Q: What does HSE06 hybrid DFT give for Ti3GeO8 [P2/m]?
A: The calculated band gap is 3.19 eV.